Computed values

Calculations on Y2MnSe4 (Fd-3m) with r2SCAN+rVV10 yield a maximum sphere-projected spin moment of 4.34 Bohr magnetons.